Calculated properties

- trigonal BaO$_{8}$P$_{2}$Ti (P-3m1): LDA+U mean atomic volume 14 Å³ per atom
- cubic CuS$_{8}$Sc$_{5}$ (F-43m): PET-OMAD-S+D3(BJ) (machine-learned potential) elastic constant C$_{11}$ 103.8 GPa, elastic constant C$_{12}$ 79.16 GPa, elastic constant C$_{44}$ -2.36 GPa